DFT results

HfCl4 adsorbed on a full inhibitor layer of acetylacetone (enol) (bound by Hacac + OH* → C5H7O2* + H2O; 3.6 per nm²) on amorphous Al2O3 surface with an OH density of 7.2 nm⁻² (supercell area of 1.11 nm²) was studied in r²SCAN+rVV10 (remark: one patch of a glass that a learned potential made; the slab has a lower form), where its closest Cl···H contact, Cl of the molecule to H of the surface equals 2.23 Å, its nearest-neighbour distance from the molecule's Hf to inhibitor O equals 2.09 Å, its precursor Hf height above the top non-hydrogen atom of the undisturbed layer equals 0.3 Å and its total Bader charge of the adsorbed molecule equals -0.11 e.
V_O in a-In-Ga-Zn-O (In:Ga:Zn = 2:1:3) (sample #4 (162 atoms), Fermi level at the CBM, relative to ½O2) was studied in DD-PBE0 (remark: a learned potential made the glass; not checked against measurements; corrected for the glass's own relaxation), where its formation energy of the energetically most favourable site, charge +2 equals 2.03 eV.